When a Mo atom (in ClMoO2; bonded to 2 O and Cl, and to P of the surface) of the adsorbed product of the step MoO2Cl2 → MoO2Cl* + Cl* on bare, unpassivated (110) InP (adsorbed at a surface density of 0.68 × 10¹⁴ per cm²) is calculated with PBEsol ΔSCF on r²SCAN+rVV10 geometries (remark: its lab check passed, but had no case like this; its calibration, in a metal, may not carry over; the product may have lower forms; less sure, as electrons probably drifted into a level that the hole pulls down; functionals disagree widely; less sure for a transition metal in a compound), the core-level Mo 3d5/2 binding energy (from the vacuum level of the adsorbate-free surface, calibrated to one measured line) is 235.50 eV.
We ran r²SCAN on an O atom (neighbours Ga at 1.89 Å (which has 3 O), Zn at 2.04 Å (4 O), In at 2.13 Å (4 O), In at 2.46 Å (6 O); 2.41 Å from the defect) at an O vacancy (charge +1; the missing O was bonded to 1 In, 1 Ga and 1 Zn; nearest metals Ga at 1.8 Å, Zn at 1.9 Å, In at 2.4 Å, Zn at 3.3 Å and Zn at 3.4 Å) in amorphous In-Ga-Zn-O (In:Ga:Zn = 2:1:2) (remark: not checked against measurements; a learned potential made the glass; this form is never the stable one in HSE06) and found that its isotropic ¹⁷O hyperfine coupling is -36.3 MHz, its principal ¹⁷O hyperfine value (smallest in size) is -24.5 MHz, its principal ¹⁷O hyperfine value (middle in size) is -24.6 MHz and its principal ¹⁷O hyperfine value (largest in size) is -60.0 MHz.
We ran ωB97M-V/SMD//B3LYP-D4 on the aqueous cleavage of the Si-Sb bond of SiH2(OH)-SbH2 (a cluster model of antimony-doped silicon) by water (direct pathway with no adduct intermediate, in pure water, 3 extra water molecules treated explicitly) (remark: this method missed its lab check) and found that its Gibbs energy of the reactant complex relative to the separated reactants (25 °C) is 16.0 kJ/mol, its Gibbs energy of the first transition state relative to the separated reactants (Si-O forms, Si-Sb breaks and H transfer, 25 °C) is 62.2 kJ/mol, its Gibbs energy of the intermediate relative to the separated reactants (with the bond broken and a new group on the center, 25 °C) is 39.3 kJ/mol, its Gibbs energy of the second transition state relative to the separated reactants (H transfer, 25 °C) is 40.2 kJ/mol and its Gibbs energy of the product complex relative to the separated reactants (25 °C) is -63.5 kJ/mol.
When Br in place of one Al atom 2.1 Å below the Al/Ru-terminated RuAl(110) surface is calculated with r²SCAN+rVV10 on rescaled rev-vdW-DF2 geometries (remark: the same calculation in rev-vdW-DF2 missed its lab check on pure metals; the slab may have a lower magnetic state), the substitution energy (Br taken from gaseous HBr minus ½ H2, Al returned to solid Al) is 4.78 eV and the segregation energy (from the like site 4.2 Å deep, negative if this site is favored) is 0.06 eV.
When polar orthorhombic (Pca21) Hf0.5Zr0.5O2 with Gd on 3.12% of the cation sites, Ga on 3.12% of the cation sites and compensating vacancies on 1.56% of the O sites (stress-free, one quasi-random Hf15Zr15GdGaO63 cell) is calculated with r²SCAN+rVV10, the mean static permittivity (at fixed strain) is 24.0, the static permittivity along the long axis a (at fixed strain) is 20.4, the static permittivity along b (at fixed strain) is 24.9 and the static permittivity along the polar axis c (at fixed strain) is 26.7.
We ran PBEsol ΔSCF on r²SCAN+rVV10 geometries on an O atom (bonded to N) of gaseous nitrous oxide (N2O) (isolated molecular species) and found that its core-level O 1s binding energy (from the vacuum level, calibrated to one measured line) is 541.82 eV and its core-level O 1s binding-energy shift (relative to O bonded to 2 H in gaseous H2O) is 1.92 eV.
When an F atom (bonded to 3 Rh of the surface; one of 2 alike) of reacted XeF2 (split into Xe (on Rh) and 2 × F (on Rh)) on clean Rh(111) (adsorbed at a surface density of 1.01 × 10¹⁴ per cm²) is calculated with RPBE ΔSCF on r²SCAN+rVV10 geometries (remark: its lab check passed, but had no case like this; other products may be lower), the core-level F 1s binding energy (from the Fermi level, calibrated to one measured line) is 682.75 eV.
When the reaction O-H* + Ru(EtCp)(dmpd) → O-Ru(EtCp)* + Hdmpd (first ligand exchange; dmpd = 2,4-dimethylpentadienyl) on hydroxylated (0001) surface of α-Al₂O₃ with a bridging OH density of 15.3 nm⁻² (1.37 nm² surface cell) is calculated with r²SCAN+rVV10 (remark: this method missed its lab check on barriers; a higher saddle may lie on the way; a lower path may exist; includes a rearrangement after desorption; the saddle covers only part of the step), the overall barrier (largest rise from any state to a later one, desorption included) is 2.97 eV.
When CN* on Si-terminated CoSi₂(111) is calculated with rev-vdW-DF2, the shortest bond from adsorbate C to surface Si is 1.88 Å, the shortest bond from adsorbate C to surface Co is 2.04 Å, the shortest bond from adsorbate N to surface Si is 1.88 Å, the shortest bond from adsorbate N to surface Co is 2.16 Å and the C-N bond length within the adsorbate is 1.23 Å.
When (cyclopentadienyl)tris(dimethylamido)hafnium adsorbed on a full inhibitor layer of butanethiol (bound by BuSH → C4H9S* + ½ H2; 5.7 per nm²), less one molecule per cell, on clean Ru(0001) (1.57 nm² supercell) is calculated with transition-state theory on optB88-vdW//r²SCAN+rVV10 (remark: not checked against measurements; with estimated vibrations), the log10 of the rate constant of molecular desorption in s⁻¹ (150 °C) is 9.4, the log10 of the rate constant of molecular desorption in s⁻¹ (250 °C) is 11.3 and the log10 of the rate constant of molecular desorption in s⁻¹ (350 °C) is 12.5.
We ran PBEsol ΔSCF on r²SCAN+rVV10 geometries on a Hf atom (in HHfI2O; bonded to O and 2 I, and to 2 O of the surface) of the adsorbed product of the step O-HfI3* + H2O → O-HfI2(OH)* + HI (earlier: HfI4 binds at O-H and loses I as HI) on α-cristobalite SiO₂(101) surface with 4.9 single silanol groups per nm² (adsorbed at a surface density of 0.61 × 10¹⁴ per cm²) (remark: its lab check passed, but had no case like this; its calibration, in a metal, may not carry over; the product may have lower forms; less sure for a transition metal in a compound) and found that its core-level Hf 4f7/2 binding energy (from the vacuum level of the adsorbate-free surface, calibrated to one measured line) is 22.55 eV.
When the elementary step cyclo[CCHCH(O)CHCHCH]* + O* -> cyclo[CCCH(O)CHCHCH]* + OH* on the Mo(321) surface is calculated with r²SCAN+rVV10//rev-vdW-DF2 (remark: not checked against measurements), the reaction energy (each species adsorbed separately) is -0.14 eV.